DFT (r2SCAN) run on WO3 (P21/c), carbon substitutional on oxygen (C_O), on the 4e site with 2 W neighbours at a mean 1.97 Å finished: Bader charge on C for defect charge state q = +6 = 2.41 e, Bader charge on C for defect charge state q = +5 = 2.41 e
PBE0-D3(BJ)/SMD//B3LYP-D4 run on aqueous-phase Si–N bond breaking by H3PO4 in silicon nitride modeled by the Si(NH2)2(OH)-NHSiH3 cluster, 3 further explicit waters, etchant at 1 mol/L, associative path (remark: this method missed its lab check; probably overstates the barrier, as another protonated group would leave first; ωB97M-V's Si-N barriers are far below those from measured etch rates) finished: Gibbs free energy of activation ΔG‡ at 25 °C for the greatest climb from the reactants or any previously reached minimum (whether or not on the path) = 49.6 kJ/mol, log10 of the reaction rate per bond in 1/s from the Eyring equation at 25 °C with 1 M etchant = 4.1
DFT-PBEsol run on 2-atom Ir cluster on Ru(0001), with a full layer of H in fcc hollows, lowest form found, including any reaction with the surface (remark: the same calculation in r2SCAN+rVV10 missed its lab check; it reacts with the surface, and a lower structure may well be missing) finished: energy per atom to break the cluster up completely into isolated adatoms on the surface = 0.53 eV, formation energy per atom with respect to bulk metal = 1.69 eV, Eb = (E_slab + n E_atom − E_cluster/slab)/n = 6.69 eV
r2SCAN on r2SCAN+rVV10 geometries run on bare, unpassivated (101) surface of the anatase polymorph of TiO2, surface Ti atom (bonded to 4 O, and to 2 F of the adsorbate; 0.6 Å below the adsorbate-free surface's top heavy atom) beside reacted F2 (split into 2 × F (on Ti)), coverage 0.86 per nm² (remark: other products may be lower) finished: net Bader charge of the titanium atom in the ground state = 2.38 e
DFT-PBEsol run on w-Al0.67Sc0.33N:Ga with Ga at 16.7% of cation sites, (0001) film at -2% biaxial strain, one quasi-random Al24Sc16Ga8N48 cell (remark: the same calculation in r2SCAN+rVV10 missed its lab check) finished: ε∞,⊥ = 5.57, electronic contribution-only relative permittivity ε∞,33, 3 ∥ c = 5.83
r2SCAN+rVV10 run on MeOH adsorbed on bare GaN(10-10), coverage 1.01 per nm², intact (remark: at best metastable, as a reacted form is lower in r2SCAN+rVV10) finished: sum of the net atomic Bader charges over the adsorbate = 0.04 e, vacuum level shift upon adsorption = -0.90 eV
rev-vdW-DF2 run on AlCl3 adsorbed on bare Ir(111), coverage 0.98 per nm², intact (remark: the same calculation in r2SCAN+rVV10 missed its lab check) finished: adsorption energy relative to ½ Al2Cl6 = -1.32 eV
r2SCAN-D4//ωB97X-D3(BJ) run on MoO2I2 + SiH3N(CH3)2 → MoO2(N(CH3)2)I + SiH3I (ligand exchange, gas phase) (remark: not checked against measurements) finished: 298 K reaction enthalpy = -22.1 kJ/mol
LAK on r2SCAN geometries run on In-Ga-Zn oxide (amorphous, 10:1:1 metal atomic ratio), O atom (bonded to 3 In and 1 Zn; 3.27 Å from the defect) at an O vacancy holding two H (charge +2; as one H on metal and a hydroxyl; the missing O was bonded to 2 In, 1 Ga and 1 Zn; nearest metals In at 2.1 Å, Zn at 2.2 Å, In at 2.2 Å, Ga at 2.4 Å and Ga at 3.7 Å) (remark: such values missed their lab check; a learned potential made the glass) finished: ¹⁷O quadrupolar coupling constant C_Q = -1.72 MHz
r2SCAN+rVV10 run on pristine Mo(110), surface Mo atom (bonded to 10 Mo, and to C and O of the adsorbate; 0.1 Å above the adsorbate-free surface's top heavy atom) beside reacted COS (split into CO (on Mo) and S (on Mo)), coverage 0.89 per nm² (remark: other products may be lower) finished: shortest Mo–Mo bond = 2.69 Å, max. Mo-Mo bond distance = 3.14 Å, interatomic distance of the Mo-C bond (substrate to adsorbate) = 2.23 Å, interatomic distance of the Mo-O bond (substrate to adsorbate) = 2.29 Å
hybrid DFT (HSE06) run on alpha-Al2O3, complex formed by a silicon substitutional on aluminum and an oxygen monovacancy (Si_Al–V_O), charge 0, spin 1/2, about C1 symmetry, nucleus: Si with 3 O at 1.78 to 1.93 Å, part of the defect and with the most spin (remark: this charge is never the stable one) finished: integrated spin magnetization in the atom's Voronoi volume = 0.251 electrons, local s-channel spin population (PAW-sphere projection) = 0.173 electrons, Np↑ − Np↓ in the atom's PAW sphere = 0.040 electrons
DD-r2SCAN run on ZB InP, complex formed by a phosphorus monovacancy and interstitial hydrogen (V_P–H_i), in its lowest form at each charge finished: relaxation volume in charge state 0 = -14.9 Å3, biaxial strain coefficient of the defect formation energy ((001) plane, tensile positive), lowest value over all orientations, charge state 0 = -9 meV/%, maximum dE_f/dε over defect orientations for biaxial tensile strain in the (001) plane, charge state 0 = 198 meV/%, strain sensitivity of the defect formation energy under [110] uniaxial tensile stress, signed minimum over orientations (q = 0) = -4 meV/%, strain sensitivity of the defect formation energy under [110] uniaxial tensile stress, signed maximum over orientations (q = 0) = 111 meV/%
DFT (r2SCAN) run on Ge (Fd-3m), in hydrostatic tension (remark: not checked against measurements) finished: ideal hydrostatic tensile strength (first maximum of the true stress) = 10.8 GPa, mean linear engineering strain at peak stress = 16 %, σ_ideal/(3B) = 0.051
rev-vdW-DF2//r2SCAN+rVV10 run on amorphous SiO2 with 4.1 OH per nm², reaction [C2H2N3]* + Mo(CO)6 → [C2H2N3]Mo(CO)5* + CO at a full inhibitor layer of 1,2,4-triazole (bound by triazole + OH* → C2H2N3* + H2O; 3.4 per nm²), less one molecule per cell,, 1.45 nm² cell (remark: not checked against measurements; one patch of a glass that a learned potential made; the slab has a lower form) finished: ΔEr for forming the adsorbed products from the non-interacting reactants = 0.02 eV, ΔE, separated reactants → separated products = 0.31 eV
B2GP-PLYP-D3(BJ)//ωB97X-D3(BJ) run on dissociative electron ionisation of an isolated RhBr(CO) molecule into Rh(CO)⁺, atomic bromine and 2 outgoing electrons (remark: not checked against measurements) finished: Eth (thermochemical, 0 K) = 10.63 eV
hybrid DFT (HSE06) run on β-Si3N4 (P63/m), nitrogen monovacancy (V_N), charge -2, spin 1/2, on the N site with 3 Si at a mean 1.74 Å, about Cs symmetry, nucleus: Si with 4 N at 1.71 to 1.75 Å, 5.19 Å from the atom with the most spin, mean of 2 alike finished: integrated spin magnetization in the atom's Voronoi volume = 0.015 electrons, local s-channel spin population (PAW-sphere projection) = 0.006 electrons, Np↑ − Np↓ in the atom's PAW sphere = 0.007 electrons, d-projected spin magnetization within the atom's PAW sphere = 0.001 electrons
PBEsol on r2SCAN geometries run on TiAl (P4/mmm), γ-line for a rigid shift of 1/2[10-1] on the (111) plane (remark: not checked against measurements) finished: unstable stacking fault energy γ_usf with in-plane relaxation also allowed = 742 mJ/m²
DFT (LDA) run on KTaO3 (Pm-3m) (remark: this method missed its lab check) finished: calculated band gap Eg = 2.1 eV; vs measured: band gap 3.6 eV (n-type)
DFT (r2SCAN) run on AlN (P63mc), Cd substituting for Al at the I2 intrinsic stacking fault on (0001), charge -1 finished: net atomic charge of Cd from Bader analysis, site nearest the fault plane = 0.93 e, distance between cadmium and its closest atom, for Cd on the site nearest the fault plane = 2.159 Å, Bader charge on Cd in the bulk-like region far from the fault = 0.97 e, nearest-neighbor distance of Cd far from the fault = 2.164 Å
RPBE run on ScSi (Cmcm), Si on Sc's site paired with one Sc vacancy (remark: not checked against measurements; its lowest form is 2 × Sc vacancy plus Si interstitial) finished: complex binding energy for 2 × Sc vacancy and Si interstitial (positive means attraction) = 2.52 eV
B2GP-PLYP-D3(BJ)//ωB97X-D3(BJ) run on the gas-phase ion-pair formation e⁻ + ScCl2(OiPr) → ScCl2⁻ + OiPr⁺ (rearranged) + e⁻ (remark: not checked against measurements) finished: Eth (thermochemical, 0 K) = 9.38 eV
scalar-relativistic ωB97M-V run on hydrogen–ruthenium neutral-atom pair in isolation, lowest electronic state found, head-on collision, by centre-of-mass energy (remark: not checked against measurements) finished: r_min(E = 1000 eV) = 0.1886 Å, r_min(E = 3000 eV) = 0.101 Å
rev-vdW-DF2 run on the reaction CH3OH* → CH2OH* + H* on Ni-terminated δ-Ni2Si(100) (axes b < a < c) (remark: not checked against measurements) finished: energy of reaction with all species adsorbed separately = 0.45 eV
DFT (r2SCAN) run on indium gallium oxide (amorphous, 3 In per 1 Ga), O atom (neighbours In at 2.09 Å (which has 5 O), In at 2.11 Å (6 O), In at 2.20 Å (6 O); 2.98 Å from the defect) at an O vacancy holding one H (charge -1; as H on metal; the missing O was bonded to 3 In and 1 Ga; nearest metals In at 2.1 Å, Ga at 2.2 Å, In at 2.5 Å, In at 2.7 Å and In at 3.7 Å) (remark: such values missed their lab check; a learned potential made the glass; it may ionize in a larger cell; metals trap two of the electrons, and in HSE06 such forms are almost never as stable as charge +1) finished: ¹⁷O quadrupolar coupling constant C_Q = 5.67 MHz, electric-field-gradient (EFG) asymmetry η = 0.35